Simulation summary

At the r²SCAN level, BaLaNi2As2 (P-3m1) shows a unscreened plasma energy of free electrons of 3.15 eV, a least unscreened plasma energy over polarisations of 0.79 eV, a lowest plasmon of 12.54 eV, a sunlight absorbed by an opaque piece of 55 %, a daylight through a 10 nm film of 45 % and a width of hyperbolic range of 0.14 eV.
According to r²SCAN, PrNiB4 (I4/mmm) has a unscreened plasma energy of free electrons of 2.71 eV, a lowest plasmon of 17.74 eV, a sunlight absorbed by an opaque piece of 50 %, a daylight through a 10 nm film of 33 %, a width of hyperbolic range of 0.00 eV and a mean interband ε2 from 800 to 2500 nm of 29.
At the r²SCAN level, Ca4PtGa3 (Pmm2) shows a unscreened plasma energy of free electrons of 3.46 eV, a least unscreened plasma energy over polarisations of 1.85 eV, a lowest plasmon of 11.14 eV, a plasmonic quality −ε1/ε2 at 633 nm of 0.39, a sunlight absorbed by an opaque piece of 41 % and a daylight through a 10 nm film of 40 %.
According to r²SCAN, YMg4In2 (P42/mnm) has a unscreened plasma energy of free electrons of 3.73 eV, a lowest plasmon of 11.64 eV, a plasmonic quality −ε1/ε2 at 633 nm of 0.35, a sunlight absorbed by an opaque piece of 35 %, a daylight through a 10 nm film of 20 % and a width of hyperbolic range of 0.00 eV.
According to r²SCAN, Y6RuGa2 (P-62m) has a unscreened plasma energy of free electrons of 2.00 eV, a lowest plasmon of 12.92 eV, a sunlight absorbed by an opaque piece of 46 %, a daylight through a 10 nm film of 32 %, a width of hyperbolic range of 0.00 eV and a mean interband ε2 from 800 to 2500 nm of 37.
At the r²SCAN level, AgTiS2 (R-3m) shows a unscreened plasma energy of free electrons of 3.64 eV, a lowest plasmon of 18.29 eV, an interband onset of 0.35 eV, a sunlight absorbed by an opaque piece of 63 %, a daylight through a 10 nm film of 58 % and a width of hyperbolic range of 0.00 eV.
According to r²SCAN, Ca2AgZn3 (Cm) has a unscreened plasma energy of free electrons of 4.29 eV, a least unscreened plasma energy over polarisations of 3.79 eV, a lowest plasmon of 11.09 eV, a plasmonic quality −ε1/ε2 at 633 nm of 0.71, a sunlight absorbed by an opaque piece of 30 % and a daylight through a 10 nm film of 28 %.
At the r²SCAN level, Y3MgAl2 (P4/mmm) shows a unscreened plasma energy of free electrons of 2.77 eV, a least unscreened plasma energy over polarisations of 2.47 eV, a lowest plasmon of 12.91 eV, a plasmonic quality −ε1/ε2 at 633 nm of 0.12, a sunlight absorbed by an opaque piece of 42 % and a daylight through a 10 nm film of 20 %.
According to r²SCAN, Y2FeIn (P4/mmm) has a unscreened plasma energy of free electrons of 3.87 eV, a least unscreened plasma energy over polarisations of 3.00 eV, a lowest plasmon of 12.53 eV, a sunlight absorbed by an opaque piece of 48 %, a daylight through a 10 nm film of 24 % and a width of hyperbolic range of 0.00 eV.
According to r²SCAN, SrNi2Sn2 (Fddd) has a unscreened plasma energy of free electrons of 3.35 eV, a least unscreened plasma energy over polarisations of 3.11 eV, a lowest plasmon of 12.53 eV, a plasmonic quality −ε1/ε2 at 633 nm of 0.35, a sunlight absorbed by an opaque piece of 44 % and a daylight through a 10 nm film of 44 %.
At the r²SCAN level, Sr3Au4Zn4 (Immm) shows a unscreened plasma energy of free electrons of 4.62 eV, a least unscreened plasma energy over polarisations of 4.34 eV, a lowest plasmon of 4.25 eV, a width of clear window above plasmon of 0.00 eV, a plasmonic quality −ε1/ε2 at 633 nm of 0.89 and a sunlight absorbed by an opaque piece of 30 %.
At the r²SCAN level, Ni2AlSi3 (C2221) shows a unscreened plasma energy of free electrons of 4.73 eV, a least unscreened plasma energy over polarisations of 3.35 eV, a lowest plasmon of 19.79 eV, a sunlight absorbed by an opaque piece of 48 %, a daylight through a 10 nm film of 24 % and a width of hyperbolic range of 0.00 eV.
At the r²SCAN level, Ir4PtAl5 (P4/mmm) shows a unscreened plasma energy of free electrons of 4.82 eV, a least unscreened plasma energy over polarisations of 4.33 eV, a lowest plasmon of 3.06 eV, a width of clear window above plasmon of 0.00 eV, a plasmonic quality −ε1/ε2 at 633 nm of 0.30 and a sunlight absorbed by an opaque piece of 43 %.
At the r²SCAN level, NbMnAl2 (P4/mmm) shows a unscreened plasma energy of free electrons of 4.76 eV, a least unscreened plasma energy over polarisations of 4.09 eV, a lowest plasmon of 18.26 eV, a plasmonic quality −ε1/ε2 at 633 nm of 0.03, a sunlight absorbed by an opaque piece of 40 % and a daylight through a 10 nm film of 22 %.
According to r²SCAN, BaCu4Al2 (I4/mcm) has a unscreened plasma energy of free electrons of 4.22 eV, a least unscreened plasma energy over polarisations of 3.90 eV, a lowest plasmon of 10.61 eV, a plasmonic quality −ε1/ε2 at 633 nm of 0.33, a sunlight absorbed by an opaque piece of 37 % and a daylight through a 10 nm film of 37 %.
According to r²SCAN, Ba2PtAuZn6 (Fm-3m) has a unscreened plasma energy of free electrons of 3.32 eV, a lowest plasmon of 10.58 eV, a sunlight absorbed by an opaque piece of 53 %, a daylight through a 10 nm film of 21 % and a mean interband ε2 from 800 to 2500 nm of 9.8.
At the r²SCAN level, CaAgSi2 (Pnma) shows a unscreened plasma energy of free electrons of 3.48 eV, a least unscreened plasma energy over polarisations of 2.49 eV, a lowest plasmon of 14.26 eV, a sunlight absorbed by an opaque piece of 54 %, a daylight through a 10 nm film of 34 % and a width of hyperbolic range of 0.00 eV.
According to r²SCAN, Mg6In3Al (P-3m1) has a unscreened plasma energy of free electrons of 7.92 eV, a least unscreened plasma energy over polarisations of 7.23 eV, a lowest plasmon of 11.53 eV, a plasmonic quality −ε1/ε2 at 633 nm of 2.4, a sunlight absorbed by an opaque piece of 12 % and a daylight through a 10 nm film of 18 %.
At the r²SCAN level, Zr6GeTe2 (P-62m) shows a unscreened plasma energy of free electrons of 2.05 eV, a least unscreened plasma energy over polarisations of 1.98 eV, a lowest plasmon of 17.71 eV, a plasmonic quality −ε1/ε2 at 633 nm of 0.17, a sunlight absorbed by an opaque piece of 43 % and a daylight through a 10 nm film of 23 %.
At the r²SCAN level, Ba2Cu3Al5 (Ibam) shows a unscreened plasma energy of free electrons of 3.60 eV, a least unscreened plasma energy over polarisations of 3.03 eV, a lowest plasmon of 11.43 eV, a plasmonic quality −ε1/ε2 at 633 nm of 0.44, a sunlight absorbed by an opaque piece of 38 % and a daylight through a 10 nm film of 32 %.
According to r²SCAN, CsCl-type TbTl has a unscreened plasma energy of free electrons of 4.20 eV, a lowest plasmon of 4.60 eV, a width of clear window above plasmon of 0.00 eV, a plasmonic quality −ε1/ε2 at 633 nm of 0.23, a sunlight absorbed by an opaque piece of 37 % and a daylight through a 10 nm film of 19 %.
According to r²SCAN, Y2PdGe3 (Pmm2) has a unscreened plasma energy of free electrons of 3.81 eV, a least unscreened plasma energy over polarisations of 3.12 eV, a lowest plasmon of 14.96 eV, a sunlight absorbed by an opaque piece of 46 %, a daylight through a 10 nm film of 25 % and a width of hyperbolic range of 0.00 eV.
At the r²SCAN level, Mg6Ag10Ga (P-31m) shows a unscreened plasma energy of free electrons of 6.61 eV, a lowest plasmon of 8.19 eV, a plasmonic quality −ε1/ε2 at 633 nm of 1.3, a sunlight absorbed by an opaque piece of 17 %, a daylight through a 10 nm film of 28 % and a width of hyperbolic range of 0.00 eV.
At the r²SCAN level, Ho3Pd2Ga9 (Immm) shows a unscreened plasma energy of free electrons of 2.88 eV, a least unscreened plasma energy over polarisations of 2.59 eV, a lowest plasmon of 14.69 eV, a sunlight absorbed by an opaque piece of 40 %, a daylight through a 10 nm film of 14 % and a width of hyperbolic range of 0.00 eV.
According to r2SCAN+rVV10, BaPdSb3 (Cmcm) has a unscreened plasma energy of free electrons of 4.45 eV, a least unscreened plasma energy over polarisations of 1.78 eV, a lowest plasmon of 12.71 eV, a plasmonic quality −ε1/ε2 at 633 nm of 0.05, a sunlight absorbed by an opaque piece of 41 % and a daylight through a 10 nm film of 31 %.
At the r²SCAN level, Ca2Au2In (P4/mbm) shows a unscreened plasma energy of free electrons of 4.86 eV, a lowest plasmon of 10.67 eV, a plasmonic quality −ε1/ε2 at 633 nm of 0.58, a sunlight absorbed by an opaque piece of 32 %, a daylight through a 10 nm film of 36 % and a width of hyperbolic range of 0.00 eV.
According to r²SCAN, CaInSn4 (Cmmm) has a unscreened plasma energy of free electrons of 6.49 eV, a least unscreened plasma energy over polarisations of 4.58 eV, a lowest plasmon of 12.55 eV, a plasmonic quality −ε1/ε2 at 633 nm of 0.96, a sunlight absorbed by an opaque piece of 21 % and a daylight through a 10 nm film of 14 %.
According to r²SCAN, SrCuZn (P-6m2) has a unscreened plasma energy of free electrons of 5.78 eV, a least unscreened plasma energy over polarisations of 4.72 eV, a lowest plasmon of 7.14 eV, a plasmonic quality −ε1/ε2 at 633 nm of 1.3, a sunlight absorbed by an opaque piece of 29 % and a daylight through a 10 nm film of 44 %.
At the r²SCAN level, V3Mo3Si2 (Pmm2) shows a unscreened plasma energy of free electrons of 3.35 eV, a least unscreened plasma energy over polarisations of 2.84 eV, a lowest plasmon of 21.81 eV, a sunlight absorbed by an opaque piece of 38 %, a daylight through a 10 nm film of 12 % and a width of hyperbolic range of 0.00 eV.
At the r²SCAN level, Y2ScHfP4 (P2/m) shows a unscreened plasma energy of free electrons of 4.23 eV, a lowest plasmon of 17.63 eV, a sunlight absorbed by an opaque piece of 60 %, a daylight through a 10 nm film of 38 %, a width of hyperbolic range of 0.00 eV and a mean interband ε2 from 800 to 2500 nm of 3.4.
According to r²SCAN, Sr3Au4Sn2 (C2/m) has a unscreened plasma energy of free electrons of 3.58 eV, a least unscreened plasma energy over polarisations of 2.43 eV, a lowest plasmon of 11.18 eV, a plasmonic quality −ε1/ε2 at 633 nm of 0.15, a sunlight absorbed by an opaque piece of 44 % and a daylight through a 10 nm film of 30 %.
According to r²SCAN, Zr2MnZn (P4/mmm) has a unscreened plasma energy of free electrons of 3.95 eV, a least unscreened plasma energy over polarisations of 3.57 eV, a lowest plasmon of 15.27 eV, a plasmonic quality −ε1/ε2 at 633 nm of 0.14, a sunlight absorbed by an opaque piece of 43 % and a daylight through a 10 nm film of 28 %.